Cl/Si(100), coverage 3.4 Cl nm⁻², adsorbed on the clean p(2×2) buckled-dimer reconstruction, 1.18 nm² surface cell by r²SCAN+rVV10 (remark: from a provisional projection) -> mean Cl-Si ICOHP for added Cl bonded to 1 Si -7.13 eV, mean ICOBI per Cl–Si bond, added Cl with 1 Si neighbors 0.90